Compound  Symmetry  Functional  Remark  Result
Pb$_7$Pd$_5$  I4mm  r2SCAN+rVV10  -  density of states N(E) averaged over approximately E$_F$ ± 0.4 eV 0.433 states/eV per atom
Pt$_3$NbS$_6$Se$_2$  P3m1  r2SCAN+D3(BJ)  -  density of states N(E) averaged over approximately E$_F$ ± 0.4 eV 0.205 states/eV per atom
Sc6Ir3Ni2Pd  Cmmm  DFT-r2SCAN  -  density of states N(E) averaged over approximately E$_F$ ± 0.4 eV 0.503 states/eV per atom; maximum phonon frequency at Γ (simulation cell) 327.4 1/cm; mixing energy relative to Sc$_2$IrPd and Sc$_2$IrNi in the P4/mmm structure 6.768 meV atom⁻¹
KRbN$_2$F  C2/m  DFT-PBEsol  -  density of states N(E) averaged over approximately E$_F$ ± 0.4 eV 0.394 states/eV per atom; G$_H$ 12.50 GPa; Hill Young's modulus E$_H$ 32.05 GPa; maximum phonon frequency at Γ (simulation cell) 1902 1/cm; mixing energy relative to K$_2$N$_2$F and Rb$_2$N$_2$F in the C2/m structure 4.762 meV atom⁻¹; VRH Poisson's ratio 0.282
Co2Pt3Cu  P4/mmm  mTASK  -  density of states N(E) averaged over approximately E$_F$ ± 0.4 eV 0.668 states/eV per atom; DOS spin polarization near E$_F$ -55.12 %; highest spin moment of any atom 2.311 Bohr magnetons
rhombohedral Bi  -  DFT-r2SCAN  doubtful  density of states N(E) averaged over approximately E$_F$ ± 0.4 eV 0.149 states/eV per atom
GaAlAg$_3$Sr  P6$_3$/mmc  SCAN+rVV10  doubtful  density of states N(E) averaged over approximately E$_F$ ± 0.4 eV 0.408 states/eV per atom
Sn$_2$AuBaGe  I4mm  vdW-DF3-opt2  -  density of states N(E) averaged over approximately E$_F$ ± 0.4 eV 0.310 states/eV per atom; mixing energy relative to BaAuSn$_3$ and BaAuGe$_3$ in the I4mm structure 6.900 meV atom⁻¹